Computed values

a shorted capacitor of tetragonal (P42/nmc) ZrO2 (100) between N-ended TiN(111) electrodes, 8 cation planes thick, clamped to the polar phase's lattice, pseudocubic indices, fourfold axis in the plane along the polar phase's long axis, rock-salt TiN strained to fit the film, abrupt single-domain model by LDA on r2SCAN+rVV10 geometries (remark: not checked against measurements; an electrode reconstructed; an electrode reconstructed in the reference capacitor) => energy difference ΔE with respect to the equivalent polar-film capacitor 134 meV per formula unit, combined interface and field term in the energy relative to the polar-film capacitor 0.97 J/m²